DFT results

| Crystal | System | Theory | Remark | Isotropic part of the 95Mo hyperfine tensor at the atom with the largest spin, charge state 0 [MHz] |
|---|---|---|---|---|
| interstitial H near the interface of amorphous SiO2 on monolayer MoS2 | 0.4 Å into the monolayer MoS2 from interface 1, bonded to 1 O at charge +1, bonded to 1 S at charge -1 | HSE06+D3(BJ) | one site in one model; this method missed its lab check | 39.7 |